Ti4SiC2 (Cmcm) by r²SCAN -> intermediate-to-maximum principal plasma frequency ratio 0.63, solar absorptivity of a planar surface 49 %, daylight transmittance at a film thickness of 10 nm 24 %, −ε1/ε2 at 633 nm 0.00, reflectance at 633 nm 44 %, ΔR between polarizations at 633 nm 1 points
ε-W2C by r²SCAN -> intermediate-to-maximum principal plasma frequency ratio 0.97, solar absorptivity of a planar surface 39 %, daylight transmittance at a film thickness of 200 nm 0.00 %, −ε1/ε2 at 555 nm 0.00, reflectance at 555 nm 51 %, ΔR between polarizations at 555 nm 5 points
Ag2Te3 (Fdd2) by r2SCAN+rVV10 -> intermediate-to-maximum principal plasma frequency ratio 0.81, solar absorptivity of a planar surface 43 %, daylight transmittance at a film thickness of 200 nm 0.00 %, −ε1/ε2 at 555 nm 0.25, reflectance at 555 nm 51 %, ΔR between polarizations at 555 nm 39 points
Zr5Zn4 (I4/mmm) by r²SCAN -> intermediate-to-maximum principal plasma frequency ratio 1, solar absorptivity of a planar surface 44 %, daylight transmittance at a film thickness of 200 nm 0.00 %, −ε1/ε2 at 555 nm 0.03, reflectance at 555 nm 58 %, ΔR between polarizations at 555 nm 4 points
Sc3BiTe2 (R-3m) by r2SCAN+D4 -> intermediate-to-maximum principal plasma frequency ratio 0.93, solar absorptivity of a planar surface 60 %
ScNb3C4 (Cmmm) by r²SCAN -> intermediate-to-maximum principal plasma frequency ratio 1, solar absorptivity of a planar surface 48 %, daylight transmittance at a film thickness of 10 nm 37 %, −ε1/ε2 at 633 nm 0.00, reflectance at 633 nm 34 %, ΔR between polarizations at 633 nm 5 points
La2Y2O (P4/mmm) by r²SCAN -> intermediate-to-maximum principal plasma frequency ratio 1, solar absorptivity of a planar surface 36 %, daylight transmittance at a film thickness of 200 nm 0.00 %, −ε1/ε2 at 555 nm 0.63, reflectance at 555 nm 63 %, ΔR between polarizations at 555 nm 3 points
In4IrBa (Pmma) by r²SCAN -> intermediate-to-maximum principal plasma frequency ratio 0.78, solar absorptivity of a planar surface 43 %, daylight transmittance at a film thickness of 10 nm 19 %, −ε1/ε2 at 633 nm 0.12, reflectance at 633 nm 61 %, ΔR between polarizations at 633 nm 13 points